Simulation summary

A sheet of CuInTe2 (space group P-4m2) (3 monolayers) was studied in PET-OMat-S+D3(BJ) (machine-learned potential), where its cleavage energy Ecl equals 0.51 J m⁻².
Within SevenNet-0+D3(BJ) (machine-learned potential), a sheet of WSeS (space group C2/m) (3 layers) is found to have a cleavage energy Ecl of 0.53 J m⁻².
Within rev-vdW-DF2, a sheet of BN (space group P-6m2) (2 monolayers) is found to have a cleavage energy Ecl of 0.38 J m⁻².
Within DFT (LDA), a sheet of MoReS4 (space group Cm) (2 monolayers) is found to have a cleavage energy Ecl of 0.34 J m⁻².
Within PBE+D3(BJ), a sheet of Sb2SeTe2 (space group R3m) (2 monolayers) is found to have a cleavage energy Ecl of 0.50 J m⁻².
Within r²SCAN+SOC, a sheet of TlGaTeS (space group R3m) (2 monolayers) (remark: doubtful: it includes the strain energy of another functional's geometry) is found to have a cleavage energy Ecl of 0.03 J m⁻².
Within PBE+D3(BJ), a sheet of BiSbSe3 (space group R3m) (3 monolayers) is found to have a cleavage energy Ecl of 0.41 J m⁻².
A sheet of InGaSe2 (space group R3m) (4 layers) was studied in PET-OMAD-S+D3(BJ) (machine-learned potential), where its cleavage energy Ecl equals 0.49 J m⁻².
Within PBE+D3(BJ), a sheet of 3R-MoS2 (space group R3m) (4 monolayers) is found to have a cleavage energy Ecl of 0.55 J m⁻².
A sheet of BAs (space group Fmm2) (3 monolayers) was studied in rVV10, where its cleavage energy Ecl equals 0.35 J m⁻².